First-principles data

r²SCAN+rVV10 on r²SCAN geometries run on bare Pt(111) slab, one impact of a neutral 14.3 eV Xe atom, incidence angle 45° from the surface normal, impact parameters 1.09 and 1.00 Å to two top-layer Pt atoms, slab at 0 K, at peak force on the projectile (remark: not checked against measurements; one trajectory, not a mean) finished: potential energy (relative to the slab at rest and the projectile far away) = 5.82 eV
r²SCAN+rVV10 run on non-polar orthorhombic (Pbcn) HfO2 with uncompensated vacancies on 6.25% of the O sites, no external stress, supercell composition Hf32O60 finished: volume per cation site = 35.70 Å³
B2GP-PLYP-D3(BJ)//ωB97X-D3(BJ) run on the gas-phase dissociation Sn(iPr)(NMe2)2 → Sn(iPr)(NMe2) + NMe2 (remark: not checked against measurements) finished: bond dissociation energy at 0 K = 1.09 eV
DFT-PBEsol run on interstitial O at the Σ5 (310)[001] symmetric tilt grain boundary in fluorite CoSi2, 1.12 at/nm² of solute (remark: not checked against measurements; a lower structure may exist) finished: segregation energy from the same sort of site in bulk CoSi2 (negative if bound) (most stable site) = -1.48 eV
DFT (r2SCAN) run on amorphous In2O3, In atom (neighbours O at 2.11, 2.15, 2.17, 2.21 and 2.25 Å; H at 1.93 Å; nearest metal In at 3.23 Å; 1.93 Å from the defect) at an O vacancy holding two H (charge +2; as one H on metal and a hydroxyl; the missing O was bonded to 4 In; nearest metals In at 1.9 Å, In at 2.2 Å, In at 2.3 Å, In at 2.5 Å and In at 3.7 Å) (remark: such values missed their lab check, which had only other elements; a learned potential made the glass) finished: quadrupole coupling C_Q of ¹¹⁵In = 85 MHz, field-gradient asymmetry η = 0.77
DFT (r2SCAN) run on amorphous In-Ga-Zn oxide (In:Ga:Zn = 1:3:2), Ga atom (bonded to 4 O; 3.27 Å from the defect) at an O vacancy holding one H (charge +1; as H on metal; the missing O was bonded to 2 Ga and 1 Zn; nearest metals Ga at 2.0 Å, Ga at 2.0 Å, Zn at 2.9 Å, Ga at 3.2 Å and Ga at 3.3 Å) (remark: not checked against measurements; a learned potential made the glass; without the cell's charged background, about 0.2 eV higher per unit of positive charge; with the core hole its sign may differ) finished: initial-state Ga 1s binding-energy shift (relative to its element's mean in the defect-free film) = -0.22 eV, initial-state Ga 1s binding-energy shift (relative to the same atom without the defect) = 0.04 eV
HSE06 (partly with r²SCAN force constants) + T-matrix and Boltzmann transport run on AlSb [F-43m], Zn on Al's site, charge -1, no free-carrier scattering (remark: the same calculation in r2SCAN missed its lab check on dopants that give free carriers; the defect's scattering is probably a little low) finished: threshold defect concentration (lowering the lattice thermal conductivity at 300 K by 10%) = 1.2e+19 cm⁻³, threshold defect concentration (lowering the lattice thermal conductivity at 300 K by 50%) = 1.9e+20 cm⁻³
PBE0-D3(BJ)//ωB97X-D3(BJ) run on the gas-phase protolysis Mo(CH2CHCH2)Cp(CO)2 + HCOOH → Mo(HCOO)Cp(CO)2 + CH3CHCH2 (remark: the same calculation in ωB97M-V missed its lab check on activation energies; a lower saddle may exist) finished: activation enthalpy at 298 K (from separated reactants, singlet path) = 113.8 kJ/mol
LAK on r²SCAN geometries run on non-crystalline In–Ga–Zn oxide with [In]:[Ga]:[Zn] = 1:2:1, Ga atom (neighbours O at 1.81, 1.85 and 1.97 Å; nearest metal Ga at 2.87 Å; 1.75 Å from the defect) with the most spin in its sphere at an O vacancy (charge +1; the missing O was bonded to 1 In and 2 Ga; nearest metals Ga at 1.7 Å, In at 2.0 Å, Ga at 2.4 Å, Zn at 2.7 Å and Ga at 3.6 Å) (remark: not checked against measurements; a learned potential made the glass; the isotropic part lacks core polarization; this form is never the stable one in HSE06) finished: isotropic ⁶⁹Ga hyperfine coupling = 1569 MHz, principal ⁶⁹Ga hyperfine value (smallest in size) = 1502 MHz, principal ⁶⁹Ga hyperfine value (middle in size) = 1506 MHz, principal ⁶⁹Ga hyperfine value (largest in size) = 1698 MHz
ωB97M-V/SMD//B3LYP-D4 with no outer waters run on [Pt(C6H5N3)(OH)(H2O)2]⁺(aq), square planar, singlet, ligand bound by 1 ring N, protonated at ring N; ligand, in any protonation state: benzotriazole finished: Wiberg bond order from Pt to the ligand's ring N = 0.50, Wiberg bond order from Pt to hydroxide = 0.56, lowest Wiberg bond order from Pt to water = 0.28, highest Wiberg bond order from Pt to water = 0.29
HSE06 ΔSCF on r²SCAN geometries run on diamond cubic elemental silicon, complex formed by S at a substitutional site and N at a substitutional site, charge +1, atom: S with 3 Si at 2.31 Å, part of the defect (remark: such values missed their lab check, which had only other elements; one k-point can split like atoms by about 0.3 eV; less sure, as charge may have moved towards the hole) finished: core-level S 2p binding-energy shift (relative to S on Si's site at charge 0) = 0.54 eV
r²SCAN+rVV10 on rev-vdW-DF2 geometries run on (110) face of bare tantalum, ordered monolayer of the carboxylic acid C5H10O2 (R-COOH → RCOO* + ½ H2, R = butyl), surface density 4.35 molecules per nm², 1 in each cell (remark: this kind of calculation missed its lab check; such changes were mostly too negative; a carboxylate has bent over, and binds through its carbon too) finished: change in work function on coating = -1.80 eV